Task: estimate the PBEsol result for BaLi2GeSe4 [I-42m].
Answer: hole mass (harmonic mean over directions) 0.667 m_e, shear modulus (Hill average) 18.62 GPa, Young's modulus (Hill average) 47.72 GPa, highest zone-centre vibration of the computed cell 317.9 cm⁻¹, Poisson's ratio (Hill average) 0.281 and longitudinal speed of sound in a polycrystal 3.689 km/s

Task: estimate the PBEsol result for MgCd₂ZnS₄ [#38].
Answer: hole mass (harmonic mean over directions) 0.506 m_e